Task: estimate the B3LYP-D4/C-PCM result for the initial intermediate of aqueous F⁻ cleavage of the Si-N bond in Si(NH₂)₂(OH)-NHSiH₃, a cluster model for silicon nitride (4 further explicit waters, etchant at 1 mol/L, associative path; at this point: adduct).
Answer: Si-N distance (bond to the leaving group) 1.751 Å, Si-F distance (new bond) 1.818 Å and angle between the new bond and the bond to the leaving group 87 degrees

Q: What does B3LYP-D4/C-PCM give for the second transition state of water-phase Si-N scission in the silicon nitride model Si(OH)₃-NHSi(OH)₃ by a H₃PO₄/H₃O⁺ etchant (3 further explicit waters, etchant at 1 mol/L, its parts already together, associative path; at this point: Si-N breaks)?
A: The Si-N distance (bond to the leaving group) is 2.477 Å and the magnitude of the imaginary frequency is 122 cm-1.

Task: estimate the B3LYP-D4/C-PCM result for the first transition state in the aqueous cleavage of the Si-N bond of Si(OSiH3)2(NH2)-NHSiH3 (a cluster model of silicon oxynitride) by H2F3⁻ (3 further explicit waters, etchant at 1 mol/L, associative path; at this point: Si-F forms).
Answer: Si-N distance (bond to the leaving group) 1.686 Å, magnitude of the imaginary frequency 76 cm-1, Si-F distance (forming bond) 2.505 Å and angle between the forming bond and the bond to the leaving group 78 degrees

Q: What does B3LYP-D4/C-PCM give for TS1 for cleavage of the Si–N bond of Si(NH₂)₃–NH₂ (silicon nitride cluster model) by aqueous HF (1 further explicit water, etchant at 1 mol/L, associative path; at this point: Si-F forms)?
A: The Si-N distance (bond to the leaving group) is 1.702 Å, the magnitude of the imaginary frequency is 178 cm-1, the Si-F distance (forming bond) is 2.350 Å and the angle between the forming bond and the bond to the leaving group is 79 degrees.

Q: What does B3LYP-D4/C-PCM give for the fourth intermediate in the aqueous cleavage of the Si-N bond of Si(NH2)F2-NHSiH3 (a cluster model of silicon nitride) by F⁻ with NH4⁺ (3 further explicit waters, etchant at 1 mol/L, its parts already together, associative path; at this point: adduct)?
A: The Si-N distance (bond to the leaving group) is 1.949 Å, the Si-O distance (new bond) is 1.711 Å and the angle between the new bond and the bond to the leaving group is 93 degrees.

Q: What does B3LYP-D4/C-PCM give for the third intermediate along the aqueous OH⁻ etching pathway of silicon nitride, modeled as Si-N bond cleavage in the Si(NH₂)₂(OH)-NHSiH₃ cluster (6 further explicit waters, etchant at 1 mol/L, associative path; at this point: adduct)?
A: The Si-N distance (bond to the leaving group) is 1.747 Å.

Task: estimate the B3LYP-D4/C-PCM result for the second intermediate in the aqueous cleavage of the Si-N bond of Si(OH)2F-NHSiH3 (a cluster model of silicon nitride) by water (helped by NH3) (3 further explicit waters, etchant at 1 mol/L, associative path; at this point: adduct).
Answer: Si-N distance (bond to the leaving group) 1.987 Å

Q: What does B3LYP-D4/C-PCM give for TS3, NH₃-assisted Si-N hydrolysis of Si(CH₃)(OH)₂-NHSiH₃ (SiCN cluster), aq. (3 further explicit waters, etchant at 1 mol/L, associative path; at this point: Si-N breaks)?
A: The Si-N distance (bond to the leaving group) is 2.346 Å and the magnitude of the imaginary frequency is 105 cm-1.